Calculated properties

Within AM05, monoclinic Ba₂SiSe₃S₂ (space group Cm) (remark: doubtful: it includes the strain energy of another functional's geometry) is found to have an energy of mixing from Ba2SiSe5 and Ba2SiS5 in the Cm structure of 13.88 meV/atom. Within r²SCAN50, monoclinic Ba₂SiSeS₄ (space group Cm) (remark: doubtful: it includes the strain energy of another functional's geometry) is found to have an energy of mixing from Ba2SiSe5 and Ba2SiS5 in the Cm structure of 12.12 meV/atom.